Simulation summary

Dissolved Os in TaN [P-6m2] (rich limits set by the pure elements or spontaneous vacancies, ignoring other compounds) was studied in r2SCAN (remark: this method missed its lab check; may not be converged with the cell's size; this route is in doubt), where its equilibrium activation energy of diffusion by N vacancies, from its most stable site (Ta-rich) equals 8.70 eV and its equilibrium activation energy of diffusion by N vacancies, from its most stable site (N-rich) equals 16.66 eV. The recoil ejection of H from the surface of (111) face of silicon with every top atom singly terminated by hydrogen and a subsequent HF loading of 5.2 nm⁻² (H knocked outward at 0° to the surface normal, starting 1.44 Å below the highest atom, 1 H-Si bond to the substrate, 1.15 nm² supercell at 0 K) was studied in HSE06 on r2SCAN geometries (remark: the same calculation in r2SCAN missed its lab check on differences between elements' cohesive energies), where its frozen-atom removal energy (to take neutral H far away with every atom frozen) equals 3.70 eV. an O vacancy near the interface of the (001) face of monoclinic HfO2 on amorphous SiO2 (0.5 Å into the monoclinic HfO2 from interface 2, total charge 0, reaction: the O vacancy + H2 → 2 H on its cations) was studied in RPBE + transition-state theory with a kT/h prefactor (remark: one path at one site in one model; not checked against measurements), where its log10 of the zero-point-corrected reverse rate per second (at 125 °C) equals -16.3 and its log10 of the zero-point-corrected reverse rate per second (at 400 °C) equals -4.1. the first transition state in the aqueous cleavage of the Si-O bond of Si(OH)2F-OSiH3 (a cluster model of SiO2) by water (2 further explicit waters, in pure water, associative path; at this point: Si-O forms) was studied in B3LYP-D4/C-PCM, where its Si-O distance (bond to the leaving group) equals 1.621 Å, its magnitude of the imaginary frequency equals 162 cm-1, its Si-O distance (forming bond) equals 2.279 Å and its angle between the forming bond and the bond to the leaving group equals 81 degrees. Within r2SCAN+rVV10, the reaction B-N + HBr → B-Br + H-N of one molecule with one B-N bond in H-containing amorphous SiBCN (8 at.% H, simulated as Si28B24N54C8H10) (at a 1.44 Å bond chosen as representative, where the B under attack is bound to 2 N and 1 C and the departing N to 2 B and 1 Si, that N having back bonds at 98° and 129° to the bond) (remark: this method missed its lab check on reaction energies; the glass is a bond-switching model; this glass's gap and easiest reactions may be those of defects; the attacked bond doesn't fully break) is found to have a free energy of reaction (each gas at 1 bar, 25 °C) of 1.18 eV, a free energy of reaction (each gas at 1 bar, 400 °C) of 1.83 eV and a free energy of reaction (each gas at 1 bar, 900 °C) of 2.67 eV. Mg replacing Hf neighboring Sr replacing Hf in HZO [Pc] (polar orthorhombic phase, Hf and Zr in alternate (001) planes, charge -1, spin 1/2, about C1 symmetry, nucleus: Sr with 7 O at 2.32 to 2.49 Å, part of the defect, 3.2 Å from the atom with the most spin) was studied in HSE06 (remark: this charge is never the stable one), where its net spin on the atom (in its Voronoi cell) equals 0.010 electrons, its net s spin on the atom (in its PAW sphere) equals 0.005 electrons, its net p spin on the atom (in its PAW sphere) equals 0.006 electrons, its net d spin on the atom (in its PAW sphere) equals 0.004 electrons and its net f spin on the atom (in its PAW sphere) equals 0.001 electrons. Ca in solid solution in osmium [P6_3/mmc] was studied in optB86b-vdW on r2SCAN geometries (remark: the same calculation in r2SCAN missed its lab check on differences between solutes), where its equilibrium activation energy of diffusion by vacancies, from its most stable site equals 5.45 eV. The band of the bend of OH bonded to Si (mixed with the Si-O stretch of OH bonded to Si; one mode per cell) at the reacting site after the step O-H* + Hf(MeCp)2Me(OMe) → O-Hf(MeCp)2Me* + MeOH on (101)-oriented alpha-cristobalite SiO2 with 4.9 Q3 Si-OH surface sites per nm² (supercell cross-section 1.6 nm²) was studied in r2SCAN+rVV10 (remark: not checked against measurements; the product may have lower forms), where its infrared intensity (per cell, field normal to the surface) equals 82 km/mol.